[r²SCAN] CaNi2In3 (Cmcm): optical dielectric constant (real part, 633 nm) = -0.31, dielectric loss factor ε″ at 633 nm wavelength = 17